DFT results

Ba3Cd2As2S2 in R-3m by DFT (r2SCAN) -> electronic permittivity by r2SCAN 7.38
ZrMo4C4 in C2/m by PBE0 -> density 8.20 g/cm³, energy above competing phases 147 meV/atom
TiIrBe2 in Fm-3m by DFT (r2SCAN) -> net moment 0.0 μB per atom
TlLuF6 in R-3 by DFT (r2SCAN) -> calculated band gap 3.8 eV
OsBeSi in P3112 by DFT (r2SCAN) -> volume 11 Å³ per atom
Ti2W3N5 in Cm by DFT (r2SCAN) -> volume 10 Å³ per atom
Ba2CuWO6 in I4/mmm by r²SCAN+U -> largest atomic moment 0.73 μB, magnetisation 0.00 T, lead of parallel spins over the best other order -21 meV per magnetic atom
LiAg2GaAl2O6 in R-3m by DFT (r2SCAN) -> bulk modulus 160 GPa